According to DFT-PBE, a free-standing 2D crystal of ZrSSe (remark: doubtful) has an electron affinity χ of 5.16 eV.
According to WC, a free-standing 2D crystal of GeBiSbTe4 (+3% in-plane biaxial strain) (remark: doubtful) has an electron affinity χ of 4.74 eV.
At the DFT (LDA) level, a free-standing 2D crystal of Sb8Se6Te5S (+1% in-plane biaxial strain) (remark: doubtful) shows an electron affinity χ of 4.30 eV.
According to DFT-HSE06, a sheet of Sn3SSe5 (remark: doubtful) has an electron affinity χ of 5.19 eV.
At the DFT-PBEsol level, a sheet of WMoS2Se2 (+1.6% biaxial strain in its plane) shows an electron affinity χ of 4.03 eV.
According to WC, a free-standing 2D crystal of Sb2SeTe2 (remark: doubtful) has an electron affinity χ of 4.28 eV.
At the revPBE level, a free-standing 2D crystal of ordered W0.5Mo0.5S2 shows an electron affinity χ of 4.11 eV.
At the DFT-PBE level, a sheet of HAlO2 (+2.4% uniaxial strain in its plane, at right angles to a shortest lattice vector, other dimensions held) shows an electron affinity χ of 1.46 eV.
At the PBE+D3(BJ) level, a free-standing 2D crystal of ordered PtS0.5Se1.5 shows an electron affinity χ of 4.48 eV.
According to DFT (LDA), a free-standing 2D crystal of BiSbS3 has an electron affinity χ of 5.63 eV.
At the DFT-PBE level, a free-standing 2D crystal of MgSn2O3 (uniaxially strained by +4% along a shortest lattice vector) shows an electron affinity χ of 2.43 eV.
At the DFT-PBEsol level, a sheet of SnCdSSe (+0.8% biaxial strain in its plane) shows an electron affinity χ of 3.75 eV.
At the DFT (LDA) level, a sheet of SnO shows an electron affinity χ of 2.74 eV.
According to r2SCAN+D3(BJ), a free-standing 2D crystal of Ge3Si3P4As2 (+4% in-plane biaxial strain) (remark: doubtful) has an electron affinity χ of 4.13 eV.
At the WC level, a free-standing 2D crystal of platinum disulfide (PtS2) shows an electron affinity χ of 4.69 eV.
According to DFT-PBEsol, a free-standing 2D crystal of TiSnS4 (+2% in-plane biaxial strain) has an electron affinity χ of 6.66 eV.